Computed values

At the DFT (PBEsol) level, Co1 Ni8 Pt2 (C2/m, monoclinic) shows a shortest Co–neighbor distance in the first coordination shell of 2.438 angstrom and a maximum distance from Co to its first-shell neighbors of 2.502 angstrom.
At the DFT (r2SCAN) level, Co3 Pd1 Te8 (C2/m, monoclinic) shows a shortest Co–neighbor distance in the first coordination shell of 2.539 angstrom and a maximum distance from Co to its first-shell neighbors of 2.575 angstrom.